Computed values

Compound & Space group & Functional & Calculated band gap [eV] & lab value \\
\hline
K3NaAg2H6 & P-3m1 & DFT-HSE06 & 2.75 & - \\
CuAuO2 & I4122 & DFT-HSE06 & 0.59 & - \\
trigonal ordered LiBa0.5Ca0.5As & #164 & DFT-HSE06 & 1.22 & - \\
orthorhombic Pt6Pd5Ni & #71 & DFT-r2SCAN & 0.00 & - \\
orthorhombic BaAs & #71 & r²SCAN+rVV10 & 0.41 & - \\
Ru & Fm-3m & DFT-r2SCAN & 0.00 & Ru (hexagonal, P63/mmc): band gap 0 eV (a metal, no gap) \\
tetragonal FeCo3N4 & #121 & DFT-HSE06 & 0.00 & - \\
orthorhombic Ta2Ca2O7 & #36 & DFT-HSE06 & 4.59 & - \\
rhombohedral AgYOS & #166 & DFT-HSE06 & 2.08 & - \\
Ge(oP32) & - & DFT-HSE06 & 0.85 & - \\
monoclinic MnTl5Br8 & #5 & DFT-HSE06 & 1.63 & - \\
rhombohedral SnBi2CaO6 & #146 & GW (G₀W₀@r²SCAN) & 4.55 & - \\